Simulation summary

Na₂CeAu₂Se₄ (space group No. 12); r2SCAN meta-GGA; nearest neighbours (Au–Se): 2.53 Å; nearest neighbours (Ce–Se): 2.90 Å; nearest neighbours (Na–Au): 3.05 Å
TiNb2In (space group P4/mmm); r2SCAN meta-GGA; nearest neighbours (Nb–Nb): 2.83 Å; nearest neighbours (Ti–In): 2.83 Å
KVBrCl₆ (space group No. 5); r²SCAN+rVV10; nearest neighbours (V–Cl): 2.22 Å; nearest neighbours (Br–Cl): 2.39 Å; nearest neighbours (K–Cl): 3.07 Å
V₄AlSiC₂ (space group No. 187); r2SCAN meta-GGA; nearest neighbours (V–C): 2.01 Å; nearest neighbours (V–Si): 2.54 Å; nearest neighbours (V–Al): 2.72 Å
BaEu₆H₂Si₃B₆O₂₆ (space group No. 183); r2SCAN meta-GGA; nearest neighbours (H–O): 0.97 Å; nearest neighbours (B–O): 1.41 Å; nearest neighbours (Si–O): 1.62 Å; nearest neighbours (Eu–O): 2.35 Å; nearest neighbours (Ba–O): 2.94 Å
KUWO₆ (space group No. 74); r²SCAN+U; nearest neighbours (W–O): 1.91 Å; nearest neighbours (U–O): 2.12 Å; nearest neighbours (K–O): 2.92 Å
Li₃NdBi₂S₆ (space group No. 12); r2SCAN meta-GGA; nearest neighbours (Li–S): 2.63 Å; nearest neighbours (Bi–S): 2.80 Å; nearest neighbours (Nd–S): 2.84 Å
Ca₃Zn₉Al₂ (space group No. 71); r2SCAN meta-GGA; nearest neighbours (Zn–Zn): 2.55 Å; nearest neighbours (Zn–Al): 2.61 Å; nearest neighbours (Ca–Zn): 3.03 Å